crystal & symmetry & case & theory & remark & result \\
\hline
intermetallic MnCo2Zn3 & Cmmm, No. 65 & (001) biaxial strain, ε = +1% & r2SCAN & - & magnetic moment per atom 1.02 μ_B/atom \\
intermetallic BaCa2Al & Cmcm, No. 63 & at the lattice parameters of BaCa2Sn & r2SCAN-L & - & density of states within about 0.2 eV of the Fermi energy 1.102 states/eV per atom \\
C2 N4 O4 S3 & C2/c, No. 15 & - & SCAN+rVV10 & - & computed minimum direct band gap 1.901 eV \\
intermetallic MgZnPb & P63/mmc, No. 194 & - & r2SCAN+SOC & - & density of states within about 0.2 eV of the Fermi energy 0.322 states/eV per atom \\
SrNiPdSi & P63mc & - & PET-OMat-S (machine-learned potential) & - & bulk modulus K 69 GPa \\
Eu2Ta2O7 (europium tantalum oxide) & Cmcm, No. 63 & - & PBE+U & - & magnetic moment per atom 1.27 μ_B/atom \\
As4N6O & Pnnm & - & PBEsol & - & G_VRH 41.47 GPa; Young's modulus (Voigt–Reuss–Hill average) 108.2 GPa; VRH Poisson's ratio 0.304; polycrystalline longitudinal elastic wave velocity vl 6.264 km/s; transverse sound velocity vt of the polycrystalline aggregate 3.322 km/s \\
Y2FeAl4Ge2 (yttrium iron aluminum germanide) & I4/mmm, No. 139 & - & optPBE-vdW & - & volume per atom 18.8 A^3/atom \\
intermetallic FePd4Zn & P4/mmm, No. 123 & - & mTASK & not the ground state & density of states within about 0.4 eV of the Fermi energy 0.436 states/eV per atom; maximum spin magnetic moment on a single atom 3.616 μ_B \\
Sr2PdH4 (strontium palladium hydride) & I4/mmm, No. 139 & - & SOGGA11 & - & Debye characteristic temperature from elastic data 291.7 K \\
intermetallic Y2Ag6Al & C2/m, No. 12 & - & PBEsol & - & formation enthalpy -0.25 eV per atom \\
Mo2 S2 Se4 W1 & Cm, No. 8 & (001) biaxial strain, ε = -2.4% & PET-OMAD-S+D3(BJ) (machine-learned potential) & - & volume per atom 17.4 A^3/atom \\
intermetallic HfCrAl6 & P4/mmm, No. 123 & ferromagnetic alignment & PBEsol & - & density of states within about 0.4 eV of the Fermi energy 0.434 states/eV per atom; spin polarization ratio near the Fermi energy 6.60 %; maximum spin magnetic moment on a single atom 1.842 μ_B \\
intermetallic TaW3 & Immm, No. 71 & (100) biaxial strain, ε = +1.5% & r2SCAN & - & density of states within about 0.2 eV of the Fermi energy 0.373 states/eV per atom; average electron speed at the Fermi level 7.504 10⁵ m/s; energy relative to the unstrained structure 11.97 meV/atom; ⟨σ∥⟩ (tension positive) 7.648 GPa \\
ordered GeS0.5Se0.5 & - & freestanding sheet & PBEsol & without LO-TO splitting & highest phonon wavenumber at q = 0 (without LO–TO splitting) 312 cm^-1 \\
Li2 O6 S1 Si1 & R3, No. 146 & - & r2SCAN & - & me* 0.99 mₑ \\
Ag7Ge (silver germanide) & Fm-3m, No. 225 & - & PET-OMAD-S (machine-learned potential) & - & volume per atom 16.7 A^3/atom \\
Hg1 Se1 Sn4 Te4 & I4mm, No. 107 & - & LDA & - & formation enthalpy -0.23 eV per atom \\
Br4 I2 K2 Te1 & C2/m, No. 12 & - & PET-MAD-S 1.6+D3(BJ) (machine-learned potential) & - & lowest optical-branch frequency at the BZ center (negative for an imaginary mode) 29.40 cm^-1 \\
Sn3Ge3Se5Te & P4mm & -1.6% biaxial strain in the (001) plane & r2SCAN & - & volume per atom 25.4 A^3/atom \\
ordered Rb0.5Na2.5As & Immm, No. 71 & - & MACE-MPA-0 (machine-learned potential) & - & formation enthalpy -0.36 eV per atom \\
intermetallic Ti8Ru3Ag & P4/mmm, No. 123 & - & PET-OMat-S (machine-learned potential) & - & C44 69.84 GPa; VRH Poisson's ratio 0.291; polycrystalline longitudinal elastic wave velocity vl 5.767 km/s; transverse sound velocity vt of the polycrystalline aggregate 3.133 km/s; Debye characteristic temperature from elastic data 413.9 K \\
Rb3OsO4 (rubidium osmium oxide) & I4/mmm, No. 139 & - & MACE-MPA-0 (machine-learned potential) & - & G_VRH 13.51 GPa; Young's modulus (Voigt–Reuss–Hill average) 35.78 GPa; C11 67.92 GPa; C12 41.99 GPa; C13 21.49 GPa; C33 33.58 GPa \\
PbCdSn2TeSe3 & Fmmm & - & PBEsol & doubtful & density of states within about 0.4 eV of the Fermi energy 0.148 states/eV per atom \\
Mg3 S4 Se2 Zn3 & P3m1, No. 156 & uniaxial [1-100] strain of -2% & HSE06 & - & me* 0.21 mₑ \\
KCrF6 (potassium chromium fluoride) & R-3, No. 148 & 120° spiral magnetic order & r2SCAN & - & magnetic moment per atom 0.00 μ_B/atom \\
intermetallic Ru4CuPt3Al8 & I4/mmm, No. 139 & - & r2SCAN & - & formation enthalpy -0.91 eV per atom \\
As1 In6 Sb5 & Pmmm, No. 47 & - & r2SCAN & - & formation enthalpy 0.13 eV per atom \\
La3Cr2N6 (lanthanum chromium nitride) & I4/mmm, No. 139 & ↑↓↑↓ spin stacking of (110) planes & r2SCAN & - & volume per atom 13.6 A^3/atom \\
RuIr2Ge (ruthenium iridium germanide) & Fm-3m, No. 225 & - & PBEsol+SOC & - & magnetic moment per atom 0.31 μ_B/atom \\
PbSnTe2 (lead tin telluride) & Pmmm, No. 47 & - & MS2 & doubtful: it includes the strain energy of another functional's geometry & formation enthalpy -0.30 eV per atom \\
Cu1 Sb1 Te2 & Cmmm, No. 65 & - & WC & doubtful & average electron speed at the Fermi level 7.167 10⁵ m/s \\